Calculated properties

crystal & symmetry & method & remark & frequency of the most unstable phonon mode [cm⁻¹] & max. phonon frequency [cm⁻¹] & highest LO phonon frequency at Γ [cm⁻¹] \\
\hline
OsK₂Br₆ & I4/mmm & r²SCAN+rVV10 & has imaginary modes & -29 & 246 & 246 \\
CaSnAs₂O₈ & C2/m & r2SCAN meta-GGA & has imaginary modes & -38 & 961 & 961 \\
InCuLa₂Se₄ & Cmcm & r²SCAN+rVV10 & has imaginary modes & -18 & 216 & 216 \\
VTaO₅ & Pnma & r2SCAN meta-GGA & has imaginary modes & -21 & 1072 & 1072 \\